formula	space group	method	energy relative to the composition-weighted average of Cs2Tl3I5 and Cs2Tl3Br5 in their C2/m forms [meV atom⁻¹]
Cs2Tl3I4Br	C2/m, No. 12	HSE06	-0.212